Calculated properties

## protonolysis reaction MoCl₅ + (CH₃)₃CNH₂ → Mo((CH₃)₃CNH)Cl₄ + HCl in the gas phase
PBE0-D3(BJ)//ωB97X-D3(BJ) results
remark: the same calculation in ωB97M-V missed its lab check on activation energies
activation enthalpy at 298 K relative to the separated reactants on the doublet surface: 6.9 kJ/mol

## gaseous SiCl3(OiPr)⁺, doublet, cation of: trichloro(isopropoxy)silane
ωB97X-D3(BJ) results
isopropoxide Hirshfeld spin population: 0.95

## (1̄11) face of bare monoclinic HfO₂, ordered monolayer of the phosphonic acid C12H27O3P (R-PO(OH)2 → RPO3H* + H*, R = dodecyl, H* on a surface anion)
r²SCAN+rVV10 on rev-vdW-DF2 geometries results
remark: this kind of calculation missed its lab check; at one density or more, a proton has passed between the heads, so the equation gives their average form; at one density or more, protons moved, so the layer isn't quite the equation's product
packing density with the lower energy per molecule (2.29 vs. 4.58): 2.29 molecules/nm²

## diffusion of the Si vacancy along the (114)[1-10] symmetric tilt grain boundary in C11b WSi2
DFT (r2SCAN) results
remark: not checked against measurements
[11̄0] migration barrier: 0.46 eV
[221̄] migration barrier: 2.24 eV
excess migration barrier over bulk for the easiest direction: -0.23 eV
migration barrier in the easiest direction minus the bulk's, plus the segregation energy: -2.38 eV

## fluorinated m-ZrO₂(001), with 7.5 bridging F per nm², after adsorbing 1.9 HF per nm², reaction HF(g) → HF(surface, split or whole), 1.07 nm² cell
RPBE//r²SCAN+rVV10 results
remark: not checked against measurements
average ΔE of reaction over the coverage range from zero to the present coverage: -0.90 eV
ΔE_r averaged over the coverage interval starting at 0.9 nm⁻² and ending at this coverage: -0.95 eV

## the gas-phase ion-pair formation e⁻ + Mg(CF3)Cl → Mg(CF3)⁺ + Cl⁻ + e⁻
r²SCAN-D4//ωB97X-D3(BJ) results
remark: not checked against measurements
thermochemical threshold at 0 K: 8.66 eV

## dissociation of adsorbed AlClI into AlI* and Cl* on Al-terminated Al₃Ta(110)
RPBE//rev-vdW-DF2 results
activation energy from the adsorbed reactant: 0.50 eV

## C₂H₅(a) → CH₃(a) + CH₂(a) at the Si-terminated NbSi₂(101̄2) surface
RPBE//rev-vdW-DF2 results
remark: not checked against measurements
ΔE_rxn (species adsorbed separately): 0.01 eV

## YAl3N4 in Cm, As on N's site, an ordered alloy, on the 2a site with 4 Al neighbours at a mean 2.02 Å, with the pure elements as reservoirs
r²SCAN with HSE06 band edges results
remark: a lower state may be missing; not checked against measurements
ΔH_f (E_F = E_VBM + E_g/2): 1.33 eV
most stable charge state with the Fermi level at midgap: 0.00 e

## reaction Ru(C6H6)(chd)* → Ru(cyclo[CH2CHCHCHCHCH])(C6H6)* + H* on Ru(0001) precovered with 3.8 NH per nm², 1.59 nm² cell, chd: 1,3-cyclohexadiene
harmonic transition-state theory on r²SCAN+rVV10//rev-vdW-DF2 results
remark: the same calculation in rev-vdW-DF2 missed its lab check on clean surfaces' barriers; may be too fast, as any rise to the separated fragments isn't counted
decadic logarithm of the forward rate coefficient in s⁻¹ at 200 °C: -0.1
decadic logarithm of the forward rate coefficient in s⁻¹ at 300 °C: 2.1
decadic logarithm of the forward rate coefficient in s⁻¹ at 400 °C: 3.7

## gallium(III) nitride, Cu-on-Ga substitution (Cu_Ga), charge 0, spin 1, about Cs symmetry, nucleus: Ga with 4 N at 1.94 to 1.96 Å, 3.23 Å from the atom with the most spin
hybrid DFT (HSE06) results
remark: the sign means little, as η is near 1
⁶⁹Ga quadrupole coupling constant: 4.43 MHz
quadrupolar asymmetry parameter η_Q: 0.92

## gaseous CoF(CO)2⁻, doublet, anion of: dicarbonylfluorocobalt
ωB97X-D3(BJ) results
ZPE correction: 0.455 eV
smallest harmonic wavenumber: 82 1/cm
highest harmonic frequency ω_max: 2022 1/cm

## H/Si(110) (1 H on each first-layer Si), reaction Si-H* + SiH3Cl → Si-Cl* + SiH4, 1.25 nm² cell, gas at 10 Pa
transition-state theory on HSE06-D3(BJ)//r²SCAN+rVV10 results
remark: r2SCAN+rVV10 missed its lab check on sticking probabilities
log10 of the site-normalized net reaction rate in s⁻¹ at 150 °C, with competing channels neglected: -18.2
log10 of the site-normalized net reaction rate in s⁻¹ at 250 °C, with competing channels neglected: -14.6
log10 of the site-normalized net reaction rate in s⁻¹ at 350 °C, with competing channels neglected: -12.1
log10 of the site-normalized net reaction rate in s⁻¹ at 450 °C, with competing channels neglected: -10.3

## borosilicate glass (BSG) wet-etch step in which aqueous OH⁻ cleaves the B–O bond of the model cluster [B(OH)₂F-OSiH₃]⁻, 3 further explicit waters, etchant at 1 mol/L, dissociative path
ωB97M-V/C-PCM//B3LYP-D4 results
remark: this method missed its lab check; the change with temperature is unreliable; continuum solvation is poor at so high a charge
log10 of the Eyring rate constant per bond (s⁻¹) at 80 °C and 1 M etchant: 0.4

## amorphous InGaZnO₄ with a low mass density of 5.53 g cm⁻³, Zn atom (bonded to 4 O; 3.76 Å from the defect) at interstitial H (charge +1; as a hydroxyl; nearest metals Ga at 2.4 Å, In at 2.7 Å, Ga at 2.8 Å, Zn at 2.9 Å and In at 3.5 Å)
DFT (r2SCAN) results
remark: such values missed their lab check; a learned potential made the glass
zinc-67 quadrupolar coupling C_Q: -24.6 MHz
η_Q: 0.60

## the reaction Al(CH3CH(CH2)CH3)(acac)* → Al(CH3CH(CH2)CH3)* + acac* on Al/Sc-terminated Al3Sc(111), acac: acetylacetonate
rev-vdW-DF2 results
remark: DFT didn't follow the whole path
Al-O bond length in the transition state (breaking bond): 2.48 Å
imaginary frequency of the transition state (magnitude, rigid slab): 103 1/cm
total net Bader charge of the adsorbed species in the TS geometry: -2.37 e
E_ZPE(TS) − E_ZPE(IS): -0.04 eV

## Cu on Ti's site in amorphous Ti42C17N41, mean over sites
PBEsol on r²SCAN geometries results
remark: not checked against measurements; a learned potential made the glass; some hops end in hardly any well; some hops differ from the host atom's; sites were chosen for an easy hop of the host's atom
activation energy offset from titanium self-diffusion by vacancy hopping (migration energy difference minus vacancy binding energy): -0.89 eV

## amorphous Al2O3 with 7.2 OH per nm², reaction O-H* + Hf(OiPr)4 → O-Hf(OiPr)3* + iPrOH (Hf(OiPr)4 = tetraisopropoxohafnium), 2.22 nm² cell, gas at 10 Pa
transition-state theory on r²SCAN+rVV10 results
remark: not checked against measurements; an upper limit; one patch of a glass that a learned potential made; the slab has a lower form
activation energy from the local Arrhenius slope for gaseous product desorption at 250 °C: 0.67 eV
log10 of the prefactor of desorption of the gaseous product in s⁻¹ at 250 °C: 18.0
decadic logarithm of the rate constant for release of the gaseous product from the surface in s⁻¹ at 250 °C: 11.6

## free pair of neutral potassium and mercury atoms, lowest electronic state found, relative to the separate atoms
scalar-relativistic MP2 results
remark: not checked against measurements; less sure, as one determinant describes the pair poorly
pair potential V(r) at r = 0.5 Å: 2104.1 eV

## LiIrGa₂ in Fm3̄m, no. 225
hybrid DFT (HSE06) results
remark: not checked against measurements
G/A (ballistic) across (001): 0.900 ×10¹⁵ S/m²
G/A (ballistic) across (110): 0.881 ×10¹⁵ S/m²
G/A (ballistic) across (111): 0.892 ×10¹⁵ S/m²
mean ballistic G/A, averaged over all planes: 0.892 ×10¹⁵ S/m²

## gas-phase reaction P(NEt2)3 + H2O → P(NEt2)2(OH) + HNEt2
r²SCAN-D4//PBE0-D3(BJ) results
remark: not checked against measurements
ΔrH(298 K): -30.9 kJ/mol

## Zr₂Au₂In in P4/mbm, no. 127, r2SCAN structure
r²SCAN + Boltzmann transport with a constant relaxation time results
remark: this method missed its lab check on Hall coefficients for a constant mean free path; a component's sign depends on the scattering that is assumed; so anisotropic that a polycrystal's value can lie far from the mean
295 K ordinary Hall coeff. (low field, B along a, − for electrons, + for holes): -1.15 ×10⁻¹⁰ m³/C
ordinary weak-field Hall coefficient at 295 K with the field along the c axis (negative for electron-like carriers): -10.0 ×10⁻¹⁰ m³/C
ordinary R_H at 295 K (low-field limit, directional average, negative if electron-like): -4.11 ×10⁻¹⁰ m³/C

## O vacancy in an O-enriched stack of amorphous SiO₂ between Ru(0001) electrodes, 1.1 extra O per nm², 2.0 Å from the electrode's outer plane at interface 1, at a site bonded to 1 Ru + 1 Si, 10.5×10¹³ per cm²
hybrid DFT (HSE06) results
remark: one site in one model; run without spin; only its sign was checked against measurements
ΔSBH for electrons (positive = increase in effective work function): 0.09 eV

## F loss from CrF₂⁺ to give CrF⁺ in the gas phase
ωB97M-V//ωB97X-D3(BJ) results
remark: not checked against measurements
fragmentation energy at 0 K: 3.37 eV

## an isolated pair of neutral Xe and Pt atoms, lowest electronic state found, head-on collision, by centre-of-mass energy
scalar-relativistic CCSD(T) results
remark: not checked against measurements; lacks spin-orbit coupling, which matters here
r_min(E = 1 eV): 2.081 Å
r_min(E = 3 eV): 1.962 Å
r_min(E = 10 eV): 1.767 Å
r_min(E = 30 eV): 1.545 Å
r_min(E = 100 eV): 1.277 Å

## gaseous POF3, 10 Pa in 100 Pa of N2
unimolecular rate theory on ωB97M-V//PBE0-D3(BJ) results
remark: this method missed its lab check on main-group rates; the fastest channel needs a change of spin, so may be far slower
upper bound on the total one-step unimolecular decomposition rate constant, as log10(k/s⁻¹), at 100 °C: -57.2
upper bound on the total one-step unimolecular decomposition rate constant, as log10(k/s⁻¹), at 200 °C: -41.8
upper bound on the total one-step unimolecular decomposition rate constant, as log10(k/s⁻¹), at 300 °C: -31.9
upper bound on the total one-step unimolecular decomposition rate constant, as log10(k/s⁻¹), at 400 °C: -25.0

## fluorine-modified α-MoO₃(010) (1.5 O/nm² of the bare surface replaced, each by 2 F), 1.29 nm² cell
r²SCAN+rVV10 results
remark: the slab may be too thin
mean Bader charge before modification of surface Mo bonded to 1 F of the added atoms: 2.80 e
⟨q_Bader⟩ after modification, surface Mo coordinated by 1 added F: 2.84 e
average backbond length to O before the modification for surface Mo bound to 1 of the added F (intact backbonds only): 1.930 Å
mean d(Mo–O) of intact back bonds, post-modification, surface Mo with 1 added F: 1.934 Å

## zinc-blende InAs in F-43m, F on As's site, charge +2, F relaxed off the site, no free-carrier scattering, 1e20 defects/cm³
r²SCAN + T-matrix and Boltzmann transport results
remark: this method missed its lab check on dopants that give free carriers; the defect's scattering is probably a little low; the host's gap nearly or wholly closes in this functional; rough, as a distortion around the defect is nearly unstable
κ_lat at 300 K with the defect modeled as a pure force-constant perturbation: 7.92 W m⁻¹ K⁻¹

## pristine W(110), reaction Ta(NMe2)5 → Ta(NMe2)4* + NMe2* (Ta(NMe2)5 = pentakis(dimethylamido)tantalum) at a full inhibitor layer of acetic acid (bound by AcOH → C2H3O2* + ½ H2; 7.4 per nm²), 1.48 nm² cell, gas at 10 Pa
transition-state theory on rev-vdW-DF2//r²SCAN+rVV10 results
remark: not checked against measurements; a surface atom is drawn up, over an unknown barrier; from a constrained structure, not a true saddle; the final products' energy is unknown; the inhibitors move aside, over an unknown barrier; with estimated vibrations
log10 of the site-normalized net reaction rate in s⁻¹ at 150 °C, with competing channels neglected: -90.7
log10 of the site-normalized net reaction rate in s⁻¹ at 250 °C, with competing channels neglected: -74.6
log10 of the site-normalized net reaction rate in s⁻¹ at 350 °C, with competing channels neglected: -63.6

## α-cristobalite SiO₂(101) with 4.9 single Si-OH groups per nm², reaction O-AlMe2* + N2H4 → O-AlMe(NHNH2)* + CH4 (co-reactant's ligand exchange; following O-H* + AlMe3 → O-AlMe2* + CH4; the grafted Al is bonded to one O and one OH of the surface), 1.63 nm² cell
transition-state theory on ωB97M-V//r²SCAN+rVV10 with a CCSD(T) cluster correction results
remark: r2SCAN+rVV10 missed its lab check on barriers
log10 k_ads→TS (k in s⁻¹) at 100 °C: -1.4
log10 k_ads→TS (k in s⁻¹) at 200 °C: 1.4
log10 k_ads→TS (k in s⁻¹) at 300 °C: 3.2
log10 k_ads→TS (k in s⁻¹) at 400 °C: 4.5

## antipolar orthorhombic (Pbca) Hf₀.₅Zr₀.₅O₂ doped with 6.25 cat.% Y, charge-compensated by oxygen vacancies on 1.56% of the O sites, clamped to the polar phase's (001) plane at -3% biaxial strain, in its own lowest orientation, one quasi-random Hf15Zr15Y2O63 cell
DFT (LDA) results
remark: not checked against measurements
shortest pseudocubic lattice parameter: 4.862 Å
median of the three pseudocubic lattice parameters: 5.051 Å
longest pseudocubic lattice parameter: 5.256 Å

## InGaZnO4 (R3m) with Ta on 25% of the Ga sites (3.1×10²¹ cm⁻³), crystal with Ga and Zn in separate layers, periodic array of neutral dopants, at the undoped r2SCAN lattice, no spin-orbit coupling
TASK on r²SCAN geometries results
remark: not checked against measurements
doping-induced valence band edge shift (aligned at the host cores): -0.185 eV
retained spectral weight at the valence band maximum (VBM): 95 %
Ta contribution to the valence band maximum: 0.8 %
energy of the minority-spin valence band edge relative to the majority-spin edge: 0.017 eV
change in CBM energy due to doping, with the host atom cores as reference: -0.083 eV
Bloch spectral weight of the CB edge: 95 %